Crystal; Case; Method; Remark; Shortest bond from adsorbate N to surface In [Å]; Shortest bond from adsorbate H to surface In [Å]; Shortest bond from adsorbate Si to surface O [Å]; Largest change in Si-H bond length on adsorption [Å]; Largest change in Si-N bond length on adsorption [Å]; Largest change in C-N bond length on adsorption [Å]
SiH2(NEt2)2 adsorbed on fluorinated bixbyite In2O3(111), with 3.4 bridging F per nm²; non-dissociative adsorption, θ = 0.56 nm⁻²; r²SCAN+rVV10; "at best metastable, as a reacted form is lower in r2SCAN+rVV10; a bond of the surface opens"; 2.36; 1.93; 1.73; 0.213; 0.128; 0.037